compound	system	method	remark	result
bare α-quartz SiO2(0001), closed by siloxane bridges	etch step (*O)2SiF2 + HF(g) + H2O(g) → (*O)SiF3 + *OH + H2O(g) (HF breaking the Si-O back bond, with H2O as the proton's relay; once the site has reacted with 2 HF), 1.44 nm² cell	HSE06-D3(BJ)//r2SCAN+rVV10 with a CCSD(T) cluster correction	r2SCAN+rVV10 missed its lab check on barriers	activation barrier (from the adsorbed state) 0.47 eV; transition-state energy (relative to the separated reactants) -0.25 eV; reverse barrier (from the adsorbed products) 0.54 eV
β-Si3N4(0001) with a NH2 coverage of 6.0 nm⁻² and a NH coverage of 6.0 nm⁻²	etch step (*N)2(*NH)Si(NH2) + HCl(g) → (*N)2(*NH)SiCl + NH3(g) (HCl replacing NH2), 1.50 nm² supercell	r2SCAN+rVV10	this method missed its lab check on barriers; a higher saddle may lie on the way; the saddle covers only a later part of the step	activation barrier (from the adsorbed state) 1.85 eV; transition-state energy (relative to the separated reactants) 0.77 eV; overall barrier (largest rise from any state to a later one, desorption included) 1.85 eV
half-SH, half-H terminated Ge(100)-(2×1) surface (one of each per dimer, every SH on the same side of the row)	etch step (*Ge)2(*GeH)Ge(SH) + HF(g) + HF(g) → (*Ge)2(*GeH)GeF + HF(g) + H2S(g) (HF replacing SH, with a second HF as the proton's relay), the site Ge atom begins bonded to S at 2.26 Å and to Ge at 2.45, 2.46, 2.50 Å, 1.28 nm² lateral cell	r2SCAN+rVV10	this method missed its lab check on barriers	activation barrier (from the adsorbed state) 0.92 eV; overall barrier (largest rise from any state to a later one, desorption included) 1.16 eV
Si(100)-(2×1), with one H on each dimer atom	reaction Si-H* + Ti(OMe)4 → Si-Ti(OMe)3* + MeOH (ligand exchange on a hydrogen-ended surface), 1.18 nm² cell	RPBE//r2SCAN+rVV10	not checked against measurements	activation barrier (from the adsorbed state) 1.25 eV; transition-state energy (relative to the separated reactants) 1.75 eV; reverse barrier (from the adsorbed products) 0.57 eV; overall barrier (largest rise from any state to a later one, desorption included) 1.75 eV
fluorinated α-Al2O3(1-102), with 8.2 terminal F and 8.2 bridging F per nm²	etch step *AlF + *O + HF(g) + HF(g) → *AlF-F + *O-H + HF(g), where F is shared with Al (HF splitting its H-F bond over AlF and O, with a second HF as the proton's relay), at a site with one Al that starts bonded to O at 1.83, O at 1.85, O at 1.88, O at 1.94, O at 2.00 and F at 1.93 Å, 1.22 nm² cell	rev-vdW-DF2//r2SCAN+rVV10	not checked against measurements; a barrierless path may exist; a higher saddle may lie on the way; the barrier may be largely the molecule's release from another site; the saddle covers only a later part of the step; the surface is metastable, as it has a lower form	activation barrier (from the adsorbed state) 2.37 eV; transition-state energy (relative to the separated reactants) 0.37 eV
stepped Si(001)-2x1:H surface, SB steps, rebonded edge structure	reaction H* + H* → H2(g) (recombinative desorption) at the two atoms of the upper terrace's last dimer (Si-H and Ge-H), 4.73 nm² supercell	rev-vdW-DF2//r2SCAN+rVV10	r2SCAN+rVV10 missed its lab check on barriers	activation barrier 1.99 eV; reverse barrier (from the adsorbed products) 0.57 eV